First-principles data

At the Meep, on r2SCAN with the gap of HSE06 level, DySb3Se6 [P21/m] shows a wire-grid extinction ratio at 365 nm of 43.4 dB and a wire-grid transmittance at 365 nm of 62 %.

According to Meep, on r2SCAN with the gap of HSE06, TaNb2VIr4Ge4 [Pmm2] (gap: HSE06, wavelength: 365, period: 100, width: 27, height: 150) has a wire-grid extinction ratio at 365 nm of 57.1 dB and a wire-grid transmittance at 365 nm of 65 %.

According to Meep, on r2SCAN+U, CuPt3O4 [Cmmm] has a wire-grid extinction ratio at 365 nm of 17.4 dB and a wire-grid transmittance at 365 nm of 71 %.

According to Meep, on r2SCAN with the gap of HSE06, VIrGe [F-43m] has a wire-grid extinction ratio at 365 nm of 27.7 dB and a wire-grid transmittance at 365 nm of 65 %.

At the Meep, on r2SCAN+U level, PdRh3Mo2O12 [Cmm2] (gap: HSE06, wavelength: 365, period: 100, width: 30, height: 255) shows a wire-grid extinction ratio at 365 nm of 31.2 dB and a wire-grid transmittance at 365 nm of 57 %.

According to Meep, on r2SCAN, Ga4BiSb3 [I-42m] has a wire-grid extinction ratio at 365 nm of 58.8 dB and a wire-grid transmittance at 365 nm of 57 %.

At the Meep, on r2SCAN level, W5Pd2Si10Bi2 [I4/mmm] shows a wire-grid extinction ratio at 365 nm of 46.2 dB and a wire-grid transmittance at 365 nm of 61 %.

According to Meep, on r2SCAN with the gap of HSE06, ZnSiSb2 [I-42d] has a wire-grid extinction ratio at 365 nm of 44.0 dB and a wire-grid transmittance at 365 nm of 59 %.